Q: What does r2SCAN+rVV10 give for an I atom (bonded to Ti; accepting 2 H bonds from O; one of 3 alike) of intact adsorbed TiI4 on amorphous HfO2 with 6.7 OH per nm² (coverage 0.84 per nm²) (remark: one small patch, and a learned potential made the glass)?
A: The bond distance R(I–Ti) is 2.75 Å, the minimum H···A hydrogen-bond distance with this atom as acceptor A and O as donor is 2.65 Å and the vertical distance above the highest heavy atom of the adsorbate-free surface is 0.9 Å.